First-principles data

At the a fit to the RPA's screening (on r2SCAN's bands) level, Mg10Y2CaSr3Li2N12 (P3m1) shows an inverse range of the screening of 1.31 Å⁻¹. At the a fit to the RPA's screening (on r2SCAN's bands) level, ZrHfO4 (P21) shows an inverse range of the screening of 1.48 Å⁻¹. According to a fit to the RPA's screening (on r2SCAN's bands), SrMg2Ga2N4 (P4/m) has an inverse range of the screening of 1.34 Å⁻¹. At the a fit to the RPA's screening (on r2SCAN's bands) level, smithsonite (ZnCO3) shows an inverse range of the screening of 1.51 Å⁻¹. According to a fit to the RPA's screening (on r2SCAN's bands), BeHgTe2 (I-42d) has an inverse range of the screening of 1.18 Å⁻¹. At the a fit to the RPA's screening (on r2SCAN's bands) level, GaBi3O6 (Cmc21) shows an inverse range of the screening of 1.31 Å⁻¹. At the a fit to the RPA's screening (on r2SCAN's bands) level, ZnTe (P63mc) shows an inverse range of the screening of 1.17 Å⁻¹. According to a fit to the RPA's screening (on r2SCAN's bands), AgTeO3 (R-3) has an inverse range of the screening of 1.40 Å⁻¹. According to a fit to the RPA's screening (on r2SCAN's bands), Ta4Ca5O15 (P321) has an inverse range of the screening of 1.41 Å⁻¹. According to a fit to the RPA's screening (on r2SCAN's bands), Ca3Cd2As2Se2 (R-3m) has an inverse range of the screening of 1.21 Å⁻¹. According to a fit to the RPA's screening (on r2SCAN's bands), AlInCu2Se3S (P1) has an inverse range of the screening of 1.22 Å⁻¹. At the a fit to the RPA's screening (on r2SCAN's bands) level, CuPN2 (I-42d) shows an inverse range of the screening of 1.50 Å⁻¹. According to a fit to the RPA's screening (on r2SCAN's bands), chalcopyrite CdGeAs2 has an inverse range of the screening of 1.17 Å⁻¹. At the a fit to the RPA's screening (on r2SCAN's bands) level, WCa2TeO8 (I-4) shows an inverse range of the screening of 1.42 Å⁻¹. At the a fit to the RPA's screening (on r2SCAN's bands) level, Lu3GeNb3WO16 (P1) shows an inverse range of the screening of 1.43 Å⁻¹. According to a fit to the RPA's screening (on r2SCAN's bands), Al2Be3CdHg2Cu2Te10 (C2) has an inverse range of the screening of 1.17 Å⁻¹. At the a fit to the RPA's screening (on r2SCAN's bands) level, GaAl2N3 (P3m1) shows an inverse range of the screening of 1.40 Å⁻¹. According to a fit to the RPA's screening (on r2SCAN's bands), SbTe2F6 (P-1) has an inverse range of the screening of 1.24 Å⁻¹. At the a fit to the RPA's screening (on r2SCAN's bands) level, Sc4TeS5 (C2) shows an inverse range of the screening of 1.27 Å⁻¹. According to a fit to the RPA's screening (on r2SCAN's bands), Ru4TiHfGe2 (R-3m) has an inverse range of the screening of 1.56 Å⁻¹. According to a fit to the RPA's screening (on r2SCAN's bands), AlIn2As3 (Cc) has an inverse range of the screening of 1.16 Å⁻¹. According to a fit to the RPA's screening (on r2SCAN's bands), Sc4Se3SCl4 (P21/m) has an inverse range of the screening of 1.23 Å⁻¹. At the a fit to the RPA's screening (on r2SCAN's bands) level, Sn2Mg5Se3I8 (P-3m1) shows an inverse range of the screening of 1.14 Å⁻¹. At the a fit to the RPA's screening (on r2SCAN's bands) level, AgKCsTeBr (Cmc21) shows an inverse range of the screening of 1.11 Å⁻¹.